Calculated properties

| crystal | space group | case | theory | remark | result |
|---|---|---|---|---|---|
| gas-phase oxidative addition of NH₃ to Pt(CH₃)₂(CO)₂ to form PtH(CH₃)₂(NH₂)(CO)₂ | - | - | transition-state theory with Eckart tunneling on ωB97M-V//ωB97X-D3(BJ) | this method missed its lab check on rates; may be far slower at low pressure | log10 of the reaction probability per collision (100 °C, high-pressure limit) -43.2; log10 of the reaction probability per collision (200 °C, high-pressure limit) -35.1; log10 of the reaction probability per collision (300 °C, high-pressure limit) -29.7; log10 of the reaction probability per collision (400 °C, high-pressure limit) -25.9 |
| amorphous SiO2 with 4.1 OH per nm² | - | surface O atom (bonded to Si, and to Si of the adsorbate; 0.5 Å below the adsorbate-free surface's top heavy atom) beside the adsorbed product of the step O-H* + SiH3(NSi2H6) → O-SiH2(NSi2H6)* + H2, coverage 0.69 per nm² | PBEsol ΔSCF on r²SCAN+rVV10 geometries | its lab check passed, but had no case like this; one small patch, and a learned potential made the glass; the surface is metastable, as it has a lower form; the product may have lower forms | core-level O 1s binding energy (from the vacuum level of the adsorbate-free surface, calibrated to one measured line) 537.98 eV; core-level O 1s binding-energy shift (relative to the substrate's own line) -0.18 eV |
| Ga-Zn-O in the amorphous phase (Ga:Zn at. ratio 1:2) | - | O atom (bonded to 4 Zn at 1.93 to 2.22 Å), undefected host, quenched structure no. 1 | r2SCAN meta-GGA | such values missed their lab check; a learned potential made the glass | quadrupole coupling C_Q of ¹⁷O 3.28 MHz; field-gradient asymmetry η 0.43 |
| SiBr3N(CH3)2 adsorbed on Si-terminated C49-TiSi2(021) (axes a < c < b) | - | - | r²SCAN+rVV10//rev-vdW-DF2 | the same calculation in rev-vdW-DF2 missed its lab check | adsorption energy (negative if bound) -0.76 eV; formation energy (against CH4(g), NH3(g), SiH4(g), HBr(g) and H2(g)) -1.62 eV |
| phosphosilicate glass with one P to eight Si (modelled as Si32P4O74) | - | reaction P-O + NH3 → P-NH2 + H-O of one molecule with one P-O bond, at one 1.58 Å bond picked for a low product, with the attacked P bonded to 4 O, and the leaving O to 1 P and 1 Si at an angle of 147° to the bond | PBE0-D3(BJ) on r²SCAN+rVV10 geometries | barely checked against measurements; the glass is a bond-switching model; other bonds change too; probably about 0.2 eV too low, to judge by coupled cluster on molecules; the highest of 2 saddles; the H passes by way of another atom; includes the molecule's move from another atom, where it may react more easily; a higher saddle may lie on the way | activation barrier (from the molecule's lowest state beside the bond) 1.66 eV |
| solid Ni(C4H7N2O2)2 (C4H7N2O2 has SMILES CC(=N[O-])C(C)=NO) | - | molecular crystal, space group C2/c | rev-vdW-DF2 | the crystal has an imaginary mode | mean Ni-N bond length 1.870 Å; shortest intermolecular O-H contact 2.20 Å; shortest intermolecular H-H contact 2.19 Å; shortest intermolecular N-N contact 3.13 Å; shortest intermolecular Ni-Ni contact 3.14 Å |
| bare Rh(111) | - | reaction HfCl4 → HfCl3* + Cl* (dissociative adsorption), 0.99 nm² cell | rev-vdW-DF2//r²SCAN+rVV10 | r2SCAN+rVV10 missed its lab check on barriers; its electronic state is in doubt; r2SCAN+rVV10's magnetism here may be an artefact | activation barrier (from the adsorbed state) 0.15 eV; transition-state energy (relative to the separated reactants) -1.98 eV; reverse barrier 0.01 eV |
| thermal ALD of RuSi on Ru/Si-terminated CsCl-type RuSi(110) from Ru(acac)3, then Si2H6 | - | doses: 10 Pa for 2 s then 100 Pa for 10 s, with 5 s purges, acac: acetylacetonate | a mean-field microkinetic model on r²SCAN+rVV10//rev-vdW-DF2 (worse than guessing on published processes) | this model missed its lab check; the model has no sink for the precursor's carbon, so any that stays limits growth; saturation is unsure, as dense layers rebuild the surface; no growth of RuSi, with solid SiO2 favoured; that may be false, as this functional puts deposition too far uphill | net Ru growth per cycle (100 °C) 0.00 atoms/nm²; net Si growth per cycle (100 °C) 0.00 atoms/nm²; net Ru growth per cycle (200 °C) 0.00 atoms/nm²; net Si growth per cycle (200 °C) 0.00 atoms/nm²; net Ru growth per cycle (300 °C) 0.00 atoms/nm²; net Si growth per cycle (300 °C) 0.00 atoms/nm² |
| otherwise H-covered Si(001)-2×1 | - | reaction SiH2CH3* + H* → SiH2* + CH4(g) (elimination from an adsorbed fragment; the group's CH3 leaves with the other site's H) at neighbouring atoms of two dimers in one row (Si-SiH2CH3 and Si-H), 2.36 nm² cell | rev-vdW-DF2//r²SCAN+rVV10 | not checked against measurements | activation barrier 2.73 eV |
| gaseous RhBr(CO)2 | - | name: bromodicarbonylrhodium | r²SCAN-D4//ωB97X-D3(BJ) | not checked against measurements | vertical ionization energy 9.29 eV; adiabatic ionization energy 9.16 eV; vertical electron affinity 1.88 eV; adiabatic electron affinity 2.42 eV; anion vertical detachment energy 2.84 eV |
| asymmetric 50.1° grain boundary (2 -3 0)/(-2 8 -7) (Σ39) in L12 Al3Sc | - | - | DFT (PBEsol) | not checked against measurements | grain boundary energy 1.16 J/m² |
| HfO₂/SiO₂ on (001) Si₀.₅Ge₀.₅ coherently strained to silicon | - | Si atom (bonded to 2 Si at 2.31 to 2.38 Å and 2 Ge at 2.37 to 2.41 Å; 1.8 Å into the Si0.5Ge0.5 from the Si0.5Ge0.5/SiO2 interface at the channel's lower face) in a stack | HSE06 hybrid DFT | one small model of the interface; the alloy is an ordered stand-in | intrinsic-atomic-orbital (IAO) charge of Si (ground state) -0.11 e |
| CoSi₂ | Fm3̄m, No. 225 | interstitial B atom | r²SCAN + defect scattering theory | not checked against measurements | residual resistivity in the dilute limit 8.12 μΩ cm per at.% |
| the gas-phase dissociation ReF6 → ReF5 + F | - | - | ωB97M-V//ωB97X-D3(BJ) | not checked against measurements | bond dissociation energy at 0 K 3.83 eV |
| isolated slab with 8 metal-atom layers built from bulk P21/c ZrO₂ in the (110) orientation | - | 3 O replaced by 2 F apiece on each surface per 39 Å² cell | LDA on r²SCAN+rVV10 geometries | not checked against measurements | surface energy (mean of both faces, relative to the crystal and free HF and H2O at 0 K) -0.86 J/m²; energy relative to the bulk monoclinic (P21/c) phase and free HF and H2O at 0 K -257.7 meV per cation; energy change from the bare film (per O replaced by 2 F, taking up HF and giving off H2O, negative if favorable) -1.941 eV; magnitude of the difference between its faces' vacuum levels 0.00 eV |
| C | Fd-3m | B on C's site next to a vacancy of C, in its lowest form at each charge | r2SCAN meta-GGA | - | lowest principal value of the elastic dipole (positive if it expands the crystal) (charge -1, Fermi level at the valence band top) -8.1 eV; middle principal value of the elastic dipole (positive if it expands the crystal) (charge -1, Fermi level at the valence band top) 9.3 eV; highest principal value of the elastic dipole (positive if it expands the crystal) (charge -1, Fermi level at the valence band top) 9.3 eV |
| bare Ru(0001) | - | reaction HfCp(NMe2)3 → Hf(C5H5)(NMe2)2* + NMe2* (HfCp(NMe2)3 = (cyclopentadienyl)tris(dimethylamido)hafnium) at a full inhibitor layer of trimethylamine (bound by NMe3 → C3H8N* + ½ H2; 3.2 per nm²), 1.57 nm² cell | rev-vdW-DF2//r²SCAN+rVV10 | not checked against measurements; a product has no bond to the surface, and might desorb; other bonds change too; the inhibitors move aside, over an unknown barrier | reaction energy (from the separated reactants to the adsorbed products) 1.02 eV |
| GaN | - | interstitial H atom, direction-averaged, q = -1, n_def = 1e20 cm⁻³, carrier-phonon scattering not included | r²SCAN + T-matrix and Boltzmann transport | this method missed its lab check on dopants that give free carriers; the defect's scattering is probably a little low | lattice thermal conductivity at 300 K (with only the defect's force-constant change, as if it had no mass) 159 W/(m K) |
| wurtzite-type AlN containing O at 6.25% of anion sites and charge-balancing cation vacancies at 2.08% of cation sites | - | (0001) film, biaxial misfit strain +1%, Al₄₇N₄₅O₃ computational cell | r²SCAN+rVV10 | not checked against measurements | lattice constant a 3.135 Å; lattice constant c 4.932 Å |
| gas-phase reaction Mo(OiPr)6 → Mo(OiPr)5 + OiPr | - | - | a collision-limit estimate on PBE0-D3(BJ) | not checked against measurements | log10 of an upper bound on the high-pressure rate constant in s⁻¹ (200 °C) -1.1; log10 of an upper bound on the high-pressure rate constant in s⁻¹ (300 °C) 2.8; log10 of an upper bound on the high-pressure rate constant in s⁻¹ (400 °C) 5.5 |
| In-Ga-Zn oxide (amorphous, 2:1:1 metal atomic ratio) | - | In atom (bonded to 5 O at 2.09 to 2.21 Å), undefected host, quenched structure no. 7 | r2SCAN meta-GGA | such values missed their lab check, which had only other elements; a learned potential made the glass; the sign means little, as η is near 1 | quadrupole coupling C_Q of ¹¹⁵In 92 MHz; field-gradient asymmetry η 0.99 |
| reaction step from Zn(C₂H₅)₂* and MoO₂F₂* to Zn(C₂H₅)₂F* and MoO₂F* on the Mo(110) facet | - | - | rev-vdW-DF2 | this method missed its lab check; a lower path, on which other bonds change too, may exist; only an estimate, as no saddle converged | activation barrier from the separately adsorbed reactants 0.65 eV |
| Ti adatom on free-standing N-doped monovacancy graphene, with the 3 atoms around the C vacancy replaced by N | - | at the transition state for crossing the sheet | r²SCAN+rVV10 | - | distance from the sheet's mid-plane 0.00 Å; Bader charge of Ti 1.71 e; Hirshfeld moment of Ti 0.61 μB; net spin moment 1 μB; shortest Ti-N distance 1.82 Å; shortest Ti-C distance 2.35 Å |
| amorphous HfO₂ with 6.7×10¹⁴ OH/cm² | - | reaction O-H* + AlMe2(OiPr) → O-AlMe2* + iPrOH (AlMe2(OiPr) = isopropoxodimethylaluminium), lateral cell area 1.19 nm², under 10 Pa of gas | transition-state theory on ωB97M-V//r²SCAN+rVV10 | r2SCAN+rVV10 missed its lab check on sticking probabilities; includes a rearrangement of the surface; one patch of a glass that a learned potential made | log10 of the net rate per site in s⁻¹, ignoring competing reactions (150 °C) 4.1; log10 of the net rate per site in s⁻¹, ignoring competing reactions (250 °C) 4.3; log10 of the net rate per site in s⁻¹, ignoring competing reactions (350 °C) 4.3; log10 of the net rate per site in s⁻¹, ignoring competing reactions (450 °C) 4.3 |